compound  symmetry  theory  result
Fe6TeO12  R-3, rhombohedral  r2SCAN  shear modulus 82 GPa; Young modulus 217 GPa
Na21CaZr12O35(NO2)  Pm  HSE06  computed VBM–CBM gap 4.28 eV